Calculated properties

We ran G0W0@ωB97X-D3(BJ)//ωB97X-D3(BJ) on gaseous SiCl(OEt) (name: chloro(ethoxo)silicon) (remark: not checked against measurements) and found that its electron binding energy of occupied level 9, numbered downward from the highest with degenerate levels taken together is 21.3 eV, its electron binding energy of occupied level 10, numbered downward from the highest with degenerate levels taken together is 24.7 eV, its electron binding energy of occupied level 11, numbered downward from the highest with degenerate levels taken together is 24.8 eV and its electron binding energy of occupied level 12, numbered downward from the highest with degenerate levels taken together is 31.6 eV. We ran G0W0@ωB97X-D3(BJ)//ωB97X-D3(BJ) on gaseous CF3COF (name: trifluoroacetyl fluoride) (remark: not checked against measurements) and found that its electron binding energy of occupied level 9, numbered downward from the highest with degenerate levels taken together is 21.4 eV, its electron binding energy of occupied level 10, numbered downward from the highest with degenerate levels taken together is 23.0 eV, its electron binding energy of occupied level 11, numbered downward from the highest with degenerate levels taken together is 25.9 eV, its electron binding energy of occupied level 12, numbered downward from the highest with degenerate levels taken together is 34.8 eV, its electron binding energy of occupied level 13, numbered downward from the highest with degenerate levels taken together is 39.5 eV and its electron binding energy of occupied level 14, numbered downward from the highest with degenerate levels taken together is 40.2 eV.